Calculated properties

Compound	Space group	Functional	Enthalpy of formation [eV/atom]
Ag2ZnO4	I41/a	PBEsol	-0.40
Ru$_3$Nb$_2$N$_5$	#166	PET-OMat-S (machine-learned potential)	0.04